Calculations on ordered Sc$_{0.2}$In$_{0.4}$Ga$_{0.4}$N (R3m) with PBEsol yield a lowest optical phonon at the zone centre (negative if imaginary) of 52.54 cm⁻¹. With PBEsol, we obtain for Rb$_2$Ba$_2$BiSb (P-4m2) a lowest optical phonon at the zone centre (negative if imaginary) of 24.62 cm⁻¹. With HSE06, we obtain for ScZrN (P-6m2) ((11-20)-plane biaxial strain: +0.75%) a lowest optical phonon at the zone centre (negative if imaginary) of 48.29 cm⁻¹. With PBEsol, we obtain for Ti$_2$VCN$_2$ (Imm2) a lowest optical phonon at the zone centre (negative if imaginary) of 201.0 cm⁻¹. Calculations on CsLiMgS$_2$ (C2/m) with HSE06 yield a lowest optical phonon at the zone centre (negative if imaginary) of 40.71 cm⁻¹. Calculations on ordered Cs$_{0.5}$K$_{0.5}$Br$_{0.5}$I$_{0.5}$ (R3m) (uniaxial strain ∥ [0001]: +2%, transverse dimensions constant) with r2SCAN yield a lowest optical phonon at the zone centre (negative if imaginary) of 50.86 cm⁻¹, a mean electronic relative permittivity of 2.569, a long-wavelength refractive index (mean over directions) of 1.603 and a birefringence (extraordinary less ordinary index) of 0.008. Experiment gives unstrained HfO2 (monoclinic, P21/c) a thermal conductivity of 1.14 W/(m K). Calculations on monoclinic HfO2 (P21/c) (+1% biaxial strain in the (010) plane) with PBEsol yield a lowest optical phonon at the zone centre (negative if imaginary) of 106.6 cm⁻¹, a mean lattice thermal conductivity at 300 K of 11.57 W/(m K) and a mean lattice thermal conductivity at 300 K with a single isotope of each element of 11.61 W/(m K). Calculations on TiCoCu (Cmcm) with PBEsol yield a lowest optical phonon at the zone centre (negative if imaginary) of 91.06 cm⁻¹.